Simulation summary

* Mg2HfTiO6 (Fm-3m, cubic): DFT (LDA) (remark: doubtful) hole mass (harmonic mean over directions) 1.476 m_e
* InGa3S4 (P3m1), -1% biaxial strain in the (0001) plane: rev-vdW-DF2 hole mass (harmonic mean over directions) 0.381 m_e, energy relative to the unstrained cell 1.996 meV/atom, mean in-plane stress, positive in tension -1.249 GPa
* Ge3Si3N8 (R-3m), +1% biaxial strain in the (0001) plane: DFT (PBE) hole mass (harmonic mean over directions) 0.656 m_e, energy relative to the unstrained cell 3.421 meV/atom, mean in-plane stress, positive in tension 6.411 GPa
* ordered Hf0.75Zr0.25O2 (P1, triclinic): DFT (PBE) hole mass (harmonic mean over directions) 2.439 m_e, shear modulus (Hill average) 95.54 GPa, Young's modulus (Hill average) 247.2 GPa, Poisson's ratio (Hill average) 0.294, longitudinal speed of sound in a polycrystal 6.070 km/s
* Pb2ZrGeO6 (Amm2, orthorhombic): DFT (PBEsol) hole mass (harmonic mean over directions) 0.525 m_e, shear modulus (Hill average) 41.47 GPa, Young's modulus (Hill average) 109.8 GPa, Poisson's ratio (Hill average) 0.323, longitudinal speed of sound in a polycrystal 4.373 km/s
* LaYAl2O6 (R32): DFT (r2SCAN) (remark: doubtful) hole mass (harmonic mean over directions) 1.040 m_e
* ordered Mg0.75Zn0.25O (Pm-3m, cubic), +0.75% shear deformation between [001] and [110]: revPBE+U+D4 (remark: doubtful) hole mass (harmonic mean over directions) 1.005 m_e
* CdMgC2S6 (R-3, rhombohedral), (0001) in-plane biaxial strain of -0.5%: DFT (PBE) hole mass (harmonic mean over directions) 1.082 m_e, energy relative to the unstrained cell 0.334 meV/atom, mean in-plane stress, positive in tension -0.502 GPa
* B2NP (P-6m2, hexagonal), under an applied pressure of 2 GPa: r²SCAN+D3(BJ) hole mass (harmonic mean over directions) 0.112 m_e
* TlSbO3 (R-3, rhombohedral), in the unit cell of KSbO3: DFT (LDA) hole mass (harmonic mean over directions) 1.032 m_e
* zinc-blende GaAs (F-43m), -2% biaxial strain in the (001) plane: DFT (PBEsol) hole mass (harmonic mean over directions) 0.069 m_e, energy relative to the unstrained cell 6.788 meV/atom, mean in-plane stress, positive in tension -2.402 GPa; vs experiment: unstrained GaAs (F-43m): hole mass = 0.5 m_e (averaged)
* Sr2TiSnO6 (Fm-3m), +3% uniaxial strain along [110]: DFT (PBE) hole mass (harmonic mean over directions) 1.112 m_e